Calculated properties

compound; space group; case; method; result; experiment
BaCu2SnS4; P3121, no. 152; -; r2SCAN meta-GGA; "density 4.58 g cm⁻³; decomposition energy ΔE_d (compound minus competing phases) -14 meV per atom; cohesive energy E_c 4.07 eV per atom"; BaCu2SnS4 (trigonal, P31): density = 4.574 g/cm³ (single crystal, calculated from X-ray cell)
GdPdSi3; P2/m, no. 10; -; r²SCAN+rVV10; calculated E_gap 0.00 eV; -
ZrTi2Ni; Cmcm, no. 63; -; r²SCAN, intrinsic part, bands filled at 300 K; "r2SCAN spin Hall conductivity with spin polarization parallel to the spin current 31 ħ/e S/cm; spin Hall conductivity σ_SH from the r2SCAN meta-GGA -28 ħ/e S/cm"; -
SrPt2; Fd-3m, no. 227; (331) surface; r²SCAN+rVV10; specific surface energy 1.48 J m⁻²; -